When the reaction C8H18O3P* + H2 → OctPO3H2 + H* at a full inhibitor layer of octylphosphonic acid (bound by OctPO3H2 → PC8H18O3* + ½ H2; 5.0 per nm²) on bare TiN(100) (1.78 nm² cell, gas at 10 Pa) is calculated with transition-state theory on r2SCAN+rVV10 (remark: this method missed its lab check on layers' densities and losses; the saddle may be that of another motion), the log10(net TOF / s⁻¹) at 150 °C, without competing reactions is -40.6, the log10(net TOF / s⁻¹) at 250 °C, without competing reactions is -30.4, the log10(net TOF / s⁻¹) at 350 °C, without competing reactions is -23.5 and the log10(net TOF / s⁻¹) at 450 °C, without competing reactions is -18.5.